crystal, symmetry, case, method, remark, result
HZO, P1̄, "substitutional Cd impurity at the Hf site, ordered alloy, at the chemical-potential limit that minimizes the defect formation energy, μ_Cd = -1.42 eV and μ_Hf = -9.21 eV referenced to the elements", r2SCAN with HSE06 band edges + a polaron self-interaction correction, not checked against measurements, ΔE_f(q = -1) with the Fermi energy at the VBM 4.63 eV
MgO, Fm-3m, "B on O's site, with the pure elements as reservoirs", HSE06 hybrid DFT, not checked against measurements, ΔE_f(q = +4) with the Fermi energy at the VBM -1.45 eV
Al₂SbAs, P4̄m2, "substitutional Bi impurity at the As site, ordered alloy, at the chemical-potential limit that minimizes the defect formation energy, μ_Bi = 0 eV and μ_As = -1.22 eV referenced to the elements", r2SCAN+rVV10 with HSE06 band edges, not checked against measurements, ΔE_f(q = 0) with the Fermi energy at the VBM 0.03 eV; formation energy (E_F = E_g/2) 0.03 eV
Zn₄SeS₃, P4̄3m, "substitutional Si impurity at the S site, atomically ordered alloy, each species in equilibrium with its pure elemental phase", HSE06 hybrid DFT, not checked against measurements, ΔE_f(q = -2) with the Fermi energy at the VBM 8.96 eV
magnesium aluminum oxide spinel, -, "substitutional Er impurity at the Mg site, growth conditions chosen to minimise the dopant's formation energy, chemical potentials of -1.71 eV (Er) and -0.73 eV (Mg) referenced to the elements", r2SCAN with HSE06 band edges + a polaron self-interaction correction, the guest's 4f shell is frozen; not checked against measurements, ΔE_f(q = 0) with the Fermi energy at the VBM 3.76 eV
bixbyite dysprosia, -, "substitutional Re impurity at the Dy site, 8a site, 6-fold coordinated by O, average neighbour distance 2.28 Å, with elemental reservoirs", HSE06 hybrid DFT, a hybrid suits this metal reservoir poorly; the guest's 4f shell is frozen; not checked against measurements, ΔE_f(q = 0) with the Fermi energy at the VBM 7.76 eV
gamma-indium monoselenide, R3m, "C interstitial, each chemical potential set to the energy per atom of the pure element", HSE06 hybrid DFT, a lower state may be missing; not checked against measurements, ΔE_f(q = +1) with the Fermi energy at the VBM 4.83 eV; ΔE_f(q = -1) with the Fermi energy at the VBM 5.48 eV
luzonite-type AlGa₃As₄, -, "substitutional B impurity at the Al site, ordered alloy, at the chemical-potential limit that minimizes the defect formation energy, μ_B = -0.24 eV and μ_Al = -1.25 eV referenced to the elements", r2SCAN with HSE06 band edges, not checked against measurements, ΔE_f(q = 0) with the Fermi energy at the VBM 1.00 eV; formation energy (E_F = E_g/2) 1.00 eV
Al₄Sb₃As, P4̄3m, "substitutional Co impurity at the Al site, atomically ordered alloy, each species in equilibrium with its pure elemental phase", HSE06 hybrid DFT, not converged with the cell's size; a hybrid suits this metal reservoir poorly; not checked against measurements, ΔE_f(q = 0) with the Fermi energy at the VBM 1.50 eV
galena (lead(II) sulfide), Fm3̄m, "substitutional Y impurity at the Pb site, growth conditions chosen to minimise the dopant's formation energy, chemical potentials of -4.07 eV (Y) and 0 eV (Pb) referenced to the elements", r2SCAN+rVV10 with HSE06 band edges + a hydrogenic model with r2SCAN's band mass, not checked against measurements, ΔE_f(q = 0) with the Fermi energy at the VBM 0.17 eV
BiSbTe₃, P2/m, "substitutional Ga impurity at the Sb site, ordered alloy, at the chemical-potential limit that minimizes the defect formation energy, μ_Ga = -0.88 eV and μ_Sb = -0.26 eV referenced to the elements", r2SCAN+rVV10 with HSE06 band edges, an unsure finite-size correction; a lower state may be missing; not checked against measurements, ΔE_f(q = -1) with the Fermi energy at the VBM 1.03 eV; ΔE_f(q = -2) with the Fermi energy at the VBM 1.41 eV
2H-molybdenum diselenide, -, "Li interstitial, dopant-favourable growth limit, μ_Li − μ_Li(elemental) = -1.62 eV", r2SCAN+rVV10 with HSE06 band edges, a lower state may be missing; not checked against measurements, ΔE_f(q = +1) with the Fermi energy at the VBM 0.02 eV; formation energy (E_F = E_g/2) 0.72 eV
tetragonal hafnia, -, "Co interstitial, dopant-favourable growth limit, μ_Co − μ_Co(elemental) = 0 eV", r2SCAN with HSE06 band edges, a lower state may be missing; not checked against measurements, ΔE_f(q = 0) with the Fermi energy at the VBM 4.73 eV; ΔE_f(q = -2) with the Fermi energy at the VBM 15.28 eV; ΔE_f(q = -3) with the Fermi energy at the VBM 20.19 eV; formation energy (E_F = E_g/2) 2.93 eV
PZT 50/50, R3m, "substitutional Al impurity at the Ti site, growth conditions chosen to minimise the dopant's formation energy, chemical potentials of -6.62 eV (Al) and -8.05 eV (Ti) referenced to the elements", r2SCAN with HSE06 band edges, not checked against measurements, ΔE_f(q = +1) with the Fermi energy at the VBM 1.59 eV
Ge₄Se₃S, P1̄, "substitutional Sn impurity at the S site, ordered alloy, at the chemical-potential limit that minimizes the defect formation energy, μ_Sn = -0.47 eV and μ_S = -0.6 eV referenced to the elements", r2SCAN+rVV10 with HSE06 band edges, not checked against measurements, ΔE_f(q = +4) with the Fermi energy at the VBM 1.38 eV; ΔE_f(q = +3) with the Fermi energy at the VBM 1.54 eV; ΔE_f(q = +2) with the Fermi energy at the VBM 1.65 eV; ΔE_f(q = +1) with the Fermi energy at the VBM 2.07 eV; ΔE_f(q = 0) with the Fermi energy at the VBM 2.23 eV
orthorhombic antimony sulfide, -, "substitutional B impurity at the Sb site, 4c site, 6 sulfur neighbours, average distance 2.84 Å, chemical potentials fixed at the pure-element values", HSE06 hybrid DFT, a lower state may be missing; not checked against measurements, ΔE_f(q = -2) with the Fermi energy at the VBM 3.13 eV
cubic STO, Pm3̄m, "substitutional Ir impurity at the Sr site, growth conditions chosen to minimise the dopant's formation energy, chemical potentials of 0 eV (Ir) and -5.83 eV (Sr) referenced to the elements", r2SCAN with HSE06 band edges, not checked against measurements, ΔE_f(q = +4) with the Fermi energy at the VBM -2.98 eV; ΔE_f(q = +3) with the Fermi energy at the VBM -2.32 eV; ΔE_f(q = +2) with the Fermi energy at the VBM -0.96 eV; ΔE_f(q = +1) with the Fermi energy at the VBM 0.55 eV; ΔE_f(q = 0) with the Fermi energy at the VBM 3.20 eV; ΔE_f(q = -1) with the Fermi energy at the VBM 5.50 eV
InAl3As4, P-43m, "H on As's site, an ordered alloy, in the growth that favours it most, with chemical potentials relative to the elements of -0.71 eV for H and -0.78 eV for As", r2SCAN with HSE06 band edges, not checked against measurements, ΔE_f(q = +2) with the Fermi energy at the VBM 1.80 eV; ΔE_f(q = +1) with the Fermi energy at the VBM 2.76 eV; ΔE_f(q = 0) with the Fermi energy at the VBM 3.20 eV; ΔE_f(q = -1) with the Fermi energy at the VBM 4.72 eV; ΔE_f(q = -2) with the Fermi energy at the VBM 6.53 eV; formation energy (E_F = E_g/2) 3.20 eV
MgZn3Se4, P-43m, "Bi on Zn's site, an ordered alloy, in the growth that favours it most, with chemical potentials relative to the elements of 0 eV for Bi and -0.99 eV for Zn", r2SCAN with HSE06 band edges, not converged with the cell's size; not checked against measurements, ΔE_f(q = +2) with the Fermi energy at the VBM -0.24 eV; ΔE_f(q = +1) with the Fermi energy at the VBM -0.24 eV; ΔE_f(q = -1) with the Fermi energy at the VBM 4.54 eV; ΔE_f(q = -2) with the Fermi energy at the VBM 7.72 eV; formation energy (E_F = E_g/2) 1.08 eV
rhombohedral LaAlO3, R-3c, "Li on La's site, in the growth that favours it most, with chemical potentials relative to the elements of -2.97 eV for Li and -8.05 eV for La", r2SCAN with HSE06 band edges + a polaron self-interaction correction, not checked against measurements, ΔE_f(q = -1) with the Fermi energy at the VBM 4.70 eV
ferroelectric SBT, -, "substitutional Al impurity at the Sr site, growth conditions chosen to minimise the dopant's formation energy, chemical potentials of -4.91 eV (Al) and -5.01 eV (Sr) referenced to the elements", r2SCAN with HSE06 band edges + a hydrogenic model with r2SCAN's band mass, not checked against measurements, ΔE_f(q = 0) with the Fermi energy at the VBM 3.64 eV
B-niobium(V) oxide, -, "W interstitial, dopant-favourable growth limit, μ_W − μ_W(elemental) = -0.05 eV", r2SCAN with HSE06 band edges, a lower state may be missing; not checked against measurements, ΔE_f(q = +3) with the Fermi energy at the VBM -8.56 eV; ΔE_f(q = +2) with the Fermi energy at the VBM -5.63 eV; ΔE_f(q = +1) with the Fermi energy at the VBM -2.23 eV; ΔE_f(q = 0) with the Fermi energy at the VBM 1.13 eV
Al₈SbAs₇, F4̄3m, "substitutional Bi impurity at the Al site, ordered alloy, 16e site, CN = 4 (As), mean bond 2.48 Å, Bi at 0 eV and Al at -0.51 eV relative to their elemental phases, under the growth that favours the defect most", r2SCAN with HSE06 band edges, not checked against measurements, ΔE_f(q = +2) with the Fermi energy at the VBM 1.05 eV; ΔE_f(q = +1) with the Fermi energy at the VBM 1.19 eV; ΔE_f(q = 0) with the Fermi energy at the VBM 1.92 eV; ΔE_f(q = -2) with the Fermi energy at the VBM 6.01 eV; formation energy (E_F = E_g/2) 1.92 eV
2H-molybdenum ditelluride, -, "substitutional K impurity at the Mo site, growth conditions chosen to minimise the dopant's formation energy, chemical potentials of -2.11 eV (K) and -0.86 eV (Mo) referenced to the elements", r2SCAN+rVV10 with HSE06 band edges, the defect may not keep this charge in a larger cell; not checked against measurements, ΔE_f(q = +2) with the Fermi energy at the VBM 5.41 eV